Computed values

formula; functional; remark; structural energy difference ΔE relative to the hcp phase [meV atom⁻¹]
fcc ruthenium; r2SCAN; doubtful; 132.9